r²SCAN predicts that an O atom (bonded to 2 Ga and 1 Zn; 3.14 Å from the defect) at an O vacancy holding one H (charge -1; as H on metal; the missing O was bonded to 1 In, 1 Ga and 1 Zn; nearest metals In at 1.7 Å, Ga at 1.8 Å, Zn at 2.1 Å, Zn at 2.8 Å and Ga at 3.1 Å) in amorphous InGaZnO4 (cooled at 3 K/ps) (remark: not checked against measurements; a learned potential made the glass; metals trap two of the electrons, and in HSE06 such forms are almost never as stable as charge +1; without the cell's charged background, about 0.2 eV higher per unit of positive charge; with the core hole its sign may differ) has an initial-state chemical shift of the O 1s binding energy from its mean in the defect-free film of -0.44 eV and an initial-state chemical shift of the O 1s XPS binding energy from the same atom's defect-free value of -0.04 eV.

r²SCAN predicts that an O atom (bonded to 4 Zn; 3.45 Å from the defect) at interstitial H (charge -1; as a hydroxyl; nearest metals Zn at 2.5 Å, Zn at 2.6 Å, Zn at 2.7 Å, Zn at 3.0 Å and Zn at 3.0 Å) in amorphous GaZnO_x (Ga/Zn = 1/5) (remark: not checked against measurements; a learned potential made the glass; it may ionize in a larger cell; metals trap two of the electrons, and in HSE06 such forms are almost never as stable as charge +1; without the cell's charged background, about 0.2 eV higher per unit of positive charge; with the core hole its sign may differ) has an initial-state chemical shift of the O 1s binding energy from its mean in the defect-free film of -0.38 eV and an initial-state chemical shift of the O 1s XPS binding energy from the same atom's defect-free value of -0.02 eV.

r²SCAN gives an O atom (bonded to 1 In and 3 Zn; to 1 In, 1 Ga and 2 Zn without the defect; 3.02 Å from the defect) at an O vacancy holding one H (charge +1; as H on metal; the missing O was bonded to 1 In, 1 Ga and 1 Zn; nearest metals Zn at 1.7 Å, In at 2.1 Å, Ga at 2.5 Å, Ga at 3.0 Å and Zn at 3.6 Å) in amorphous In-Ga-Zn oxide (In:Ga:Zn = 2:1:1) (remark: not checked against measurements; a learned potential made the glass; includes a lasting rearrangement of the glass; without the cell's charged background, about 0.2 eV higher per unit of positive charge; with the core hole its sign may differ) an initial-state chemical shift of the O 1s binding energy from its mean in the defect-free film of 0.23 eV and an initial-state chemical shift of the O 1s XPS binding energy from the same atom's defect-free value of -0.07 eV.

r²SCAN predicts that an O atom (bonded to 3 Ga; 3.81 Å from the defect) at an O vacancy holding one H (charge -1; as H on metal; the missing O was bonded to 3 Ga; nearest metals Ga at 1.5 Å, Ga at 1.7 Å, Ga at 2.2 Å, Ga at 2.9 Å and Ga at 3.4 Å) in amorphous form of Ga₂O₃ (remark: not checked against measurements; a learned potential made the glass; metals trap two of the electrons, and in HSE06 such forms are almost never as stable as charge +1; includes a lasting rearrangement of the glass; without the cell's charged background, about 0.2 eV higher per unit of positive charge; with the core hole its sign may differ) has an initial-state chemical shift of the O 1s binding energy from its mean in the defect-free film of -0.04 eV and an initial-state chemical shift of the O 1s XPS binding energy from the same atom's defect-free value of 0.02 eV.

r²SCAN gives an O atom (bonded to 4 In; 3.74 Å from the defect) at interstitial H (charge -1; as a hydroxyl; nearest metals In at 2.6 Å, Ga at 2.6 Å, Ga at 2.8 Å, In at 2.8 Å and In at 3.1 Å) in amorphous multicomponent oxide with In, Ga and Zn cations in a mole ratio of 10:1:1 (remark: not checked against measurements; a learned potential made the glass; it may ionize in a larger cell; metals trap two of the electrons, and in HSE06 such forms are almost never as stable as charge +1; includes a lasting rearrangement of the glass; without the cell's charged background, about 0.2 eV higher per unit of positive charge; with the core hole its sign may differ) an initial-state chemical shift of the O 1s binding energy from its mean in the defect-free film of 0.18 eV and an initial-state chemical shift of the O 1s XPS binding energy from the same atom's defect-free value of -0.07 eV.

r²SCAN predicts that an O atom (bonded to 4 In; 3.00 Å from the defect) at interstitial H (charge -1; as a hydroxyl; nearest metals In at 2.6 Å, In at 2.7 Å, In at 3.0 Å, In at 3.2 Å and In at 3.2 Å) in amorphous form of In₂O₃ (remark: not checked against measurements; a learned potential made the glass; it may ionize in a larger cell; metals trap two of the electrons, and in HSE06 such forms are almost never as stable as charge +1; includes a lasting rearrangement of the glass; without the cell's charged background, about 0.2 eV higher per unit of positive charge; with the core hole its sign may differ) has an initial-state chemical shift of the O 1s binding energy from its mean in the defect-free film of 0.12 eV and an initial-state chemical shift of the O 1s XPS binding energy from the same atom's defect-free value of 0.09 eV.

r²SCAN predicts that an O atom (bonded to 2 In and 2 Zn; 3.49 Å from the defect) at an O vacancy holding one H (charge +1; as H on metal; the missing O was bonded to 4 In; nearest metals In at 2.0 Å, In at 2.1 Å, In at 2.2 Å, In at 2.8 Å and In at 3.7 Å) in amorphous multicomponent oxide with In, Ga and Zn cations in a mole ratio of 4:1:1 (remark: not checked against measurements; a learned potential made the glass; without the cell's charged background, about 0.2 eV higher per unit of positive charge; with the core hole its sign may differ) has an initial-state chemical shift of the O 1s binding energy from its mean in the defect-free film of 0.34 eV and an initial-state chemical shift of the O 1s XPS binding energy from the same atom's defect-free value of 0.18 eV.

r²SCAN predicts that an O atom (bonded to 1 In, 2 Ga and 1 Zn; to 2 Ga and 1 Zn without the defect; 2.27 Å from the defect) at interstitial H (charge -1; as H on metal; nearest metals Ga at 1.7 Å, In at 1.9 Å, In at 3.0 Å, Ga at 3.0 Å and In at 3.2 Å) in amorphous In-Ga-Zn oxide (In:Ga:Zn = 2:1:2) (remark: not checked against measurements; a learned potential made the glass; usually not the lowest form at this charge; without the cell's charged background, about 0.2 eV higher per unit of positive charge; with the core hole its sign may differ) has an initial-state chemical shift of the O 1s binding energy from its mean in the defect-free film of -0.01 eV and an initial-state chemical shift of the O 1s XPS binding energy from the same atom's defect-free value of -0.12 eV.

r²SCAN predicts that an O atom (bonded to 3 In; to 3 In and 1 Zn without the defect; 2.38 Å from the defect) at interstitial H (charge -1; as a hydroxyl; nearest metals Zn at 2.5 Å, Zn at 2.5 Å, Zn at 2.6 Å, Zn at 2.6 Å and In at 2.7 Å) in amorphous InZnO_x (In/Zn = 1/2) (remark: not checked against measurements; a learned potential made the glass; it may ionize in a larger cell; metals trap two of the electrons, and in HSE06 such forms are almost never as stable as charge +1; without the cell's charged background, about 0.2 eV higher per unit of positive charge; with the core hole its sign may differ) has an initial-state chemical shift of the O 1s binding energy from its mean in the defect-free film of -0.21 eV and an initial-state chemical shift of the O 1s XPS binding energy from the same atom's defect-free value of -0.31 eV.

r²SCAN gives an O atom (bonded to 2 In and 2 Ga; 4.00 Å from the defect) at interstitial H (charge +1; as a hydroxyl; nearest metals Ga at 2.4 Å, Zn at 2.8 Å, In at 2.8 Å, In at 3.4 Å and In at 3.5 Å) in amorphous multicomponent oxide with In, Ga and Zn cations in a mole ratio of 2:3:1 (remark: not checked against measurements; a learned potential made the glass; without the cell's charged background, about 0.2 eV higher per unit of positive charge; with the core hole its sign may differ) an initial-state chemical shift of the O 1s binding energy from its mean in the defect-free film of -0.16 eV and an initial-state chemical shift of the O 1s XPS binding energy from the same atom's defect-free value of 0.07 eV.

r²SCAN predicts that an O atom (bonded to 1 In and 3 Zn; 3.40 Å from the defect) at an O vacancy (charge +2; the missing O was bonded to 2 In and 2 Zn; nearest metals In at 2.2 Å, Zn at 2.5 Å, Zn at 2.5 Å, In at 2.7 Å and In at 3.2 Å) in amorphous In-Zn oxide (In:Zn = 1:3) (remark: not checked against measurements; a learned potential made the glass; without the cell's charged background, about 0.2 eV higher per unit of positive charge; with the core hole its sign may differ) has an initial-state chemical shift of the O 1s binding energy from its mean in the defect-free film of 0.01 eV and an initial-state chemical shift of the O 1s XPS binding energy from the same atom's defect-free value of 0.07 eV.

r²SCAN gives an O atom (bonded to 3 In; 2.27 Å from the defect) at an O vacancy (charge +2; the missing O was bonded to 2 In, 1 Ga and 1 Zn; nearest metals Zn at 2.1 Å, In at 2.4 Å, Ga at 2.5 Å, In at 2.7 Å and Zn at 3.3 Å) in amorphous multicomponent oxide with In, Ga and Zn cations in a mole ratio of 3:1:1 (remark: not checked against measurements; a learned potential made the glass; includes a lasting rearrangement of the glass; without the cell's charged background, about 0.2 eV higher per unit of positive charge; with the core hole its sign may differ) an initial-state chemical shift of the O 1s binding energy from its mean in the defect-free film of -0.21 eV and an initial-state chemical shift of the O 1s XPS binding energy from the same atom's defect-free value of 0.32 eV.

r²SCAN gives an O atom (bonded to 2 In and 1 Ga; 2.73 Å from the defect) at interstitial H (charge -1; as H on metal; nearest metals In at 1.8 Å, In at 2.6 Å, In at 3.2 Å, In at 3.4 Å and Ga at 3.4 Å) in amorphous multicomponent oxide with In, Ga and Zn cations in a mole ratio of 1:2:1 (remark: not checked against measurements; a learned potential made the glass; usually not the lowest form at this charge; without the cell's charged background, about 0.2 eV higher per unit of positive charge; with the core hole its sign may differ) an initial-state chemical shift of the O 1s binding energy from its mean in the defect-free film of 0.14 eV and an initial-state chemical shift of the O 1s XPS binding energy from the same atom's defect-free value of 0.16 eV.

r²SCAN predicts that an O atom (bonded to 1 In and 3 Zn; 3.78 Å from the defect) at an O vacancy (charge +2; the missing O was bonded to 1 Ga and 2 Zn; nearest metals Zn at 1.9 Å, Zn at 2.1 Å, Ga at 2.6 Å, Ga at 3.1 Å and Zn at 3.2 Å) in amorphous multicomponent oxide with In, Ga and Zn cations in a mole ratio of 1:1:2 (remark: not checked against measurements; a learned potential made the glass; without the cell's charged background, about 0.2 eV higher per unit of positive charge; with the core hole its sign may differ) has an initial-state chemical shift of the O 1s binding energy from its mean in the defect-free film of -0.29 eV and an initial-state chemical shift of the O 1s XPS binding energy from the same atom's defect-free value of -0.08 eV.

r²SCAN predicts that an O atom (bonded to 2 Ga and 1 Zn; to 2 Ga and 2 Zn without the defect; 2.44 Å from the defect) at an O vacancy holding one H (charge -1; as H on metal; the missing O was bonded to 1 In, 1 Ga and 2 Zn; nearest metals Zn at 1.6 Å, In at 2.0 Å, In at 2.2 Å, Zn at 2.3 Å and Ga at 3.0 Å) in amorphous multicomponent oxide with In, Ga and Zn cations in a mole ratio of 4:2:3 (remark: not checked against measurements; a learned potential made the glass; it may ionize in a larger cell; metals trap two of the electrons, and in HSE06 such forms are almost never as stable as charge +1; without the cell's charged background, about 0.2 eV higher per unit of positive charge; with the core hole its sign may differ) has an initial-state chemical shift of the O 1s binding energy from its mean in the defect-free film of 0.23 eV and an initial-state chemical shift of the O 1s XPS binding energy from the same atom's defect-free value of -0.56 eV.

r²SCAN gives an O atom (bonded to 3 Ga; 2.88 Å from the defect) at an O vacancy (charge +2; the missing O was bonded to 1 In and 2 Ga; nearest metals Ga at 2.1 Å, In at 2.1 Å, Ga at 2.2 Å, Ga at 2.6 Å and Ga at 3.4 Å) in amorphous In-Ga oxide (In:Ga = 1:2) (remark: not checked against measurements; a learned potential made the glass; includes a lasting rearrangement of the glass; without the cell's charged background, about 0.2 eV higher per unit of positive charge; with the core hole its sign may differ) an initial-state chemical shift of the O 1s binding energy from its mean in the defect-free film of 0.86 eV and an initial-state chemical shift of the O 1s XPS binding energy from the same atom's defect-free value of 0.24 eV.

r²SCAN gives an O atom (bonded to 1 In, 1 Ga and 1 Zn; 3.30 Å from the defect) at an O vacancy holding one H (charge +1; as H on metal; the missing O was bonded to 3 In; nearest metals In at 2.0 Å, In at 2.3 Å, In at 2.5 Å, Zn at 3.6 Å and In at 3.7 Å) in amorphous multicomponent oxide with In, Ga and Zn cations in a mole ratio of 3:1:2 (remark: not checked against measurements; a learned potential made the glass; without the cell's charged background, about 0.2 eV higher per unit of positive charge; with the core hole its sign may differ) an initial-state chemical shift of the O 1s binding energy from its mean in the defect-free film of -0.47 eV and an initial-state chemical shift of the O 1s XPS binding energy from the same atom's defect-free value of -0.13 eV.

r²SCAN gives an O atom (bonded to 1 In and 2 Ga; 3.58 Å from the defect) at interstitial H (charge +1; as a hydroxyl; nearest metals In at 2.6 Å, In at 2.7 Å, Ga at 2.8 Å, In at 2.8 Å and Ga at 2.9 Å) in amorphous InGaO_x (In/Ga = 1/1) (remark: not checked against measurements; a learned potential made the glass; without the cell's charged background, about 0.2 eV higher per unit of positive charge; with the core hole its sign may differ) an initial-state chemical shift of the O 1s binding energy from its mean in the defect-free film of 0.72 eV and an initial-state chemical shift of the O 1s XPS binding energy from the same atom's defect-free value of 0.09 eV.

r²SCAN gives an O atom (bonded to 2 Ga and 1 Zn; 3.92 Å from the defect) at interstitial H (charge +1; as a hydroxyl; nearest metals Ga at 2.4 Å, In at 2.7 Å, In at 2.7 Å, Ga at 3.0 Å and Zn at 3.3 Å) in amorphous multicomponent oxide with In, Ga and Zn cations in a mole ratio of 1:3:2 (remark: not checked against measurements; a learned potential made the glass; without the cell's charged background, about 0.2 eV higher per unit of positive charge; with the core hole its sign may differ) an initial-state chemical shift of the O 1s binding energy from its mean in the defect-free film of 0.15 eV and an initial-state chemical shift of the O 1s XPS binding energy from the same atom's defect-free value of 0.07 eV.